Calculated properties

[HSE06 + one-dimensional multiphonon theory] zinc-blende cadmium(II) telluride, Ta_Cd defect, total magnetic moment 1 μB for q = +2 and 2 μB for q = +1 (remark: other routes probably dominate; such values missed their lab check badly, and real capture can be far faster): direct multiphonon capture cross-section at 450 K (hole capture at charge +1) = 3.5e-22 cm², direct multiphonon capture coefficient at 300 K (hole capture at charge +1) = 1.8e-15 cm³/s, activation energy of the capture cross-section near 300 K (hole capture at charge +1) = 0.07 eV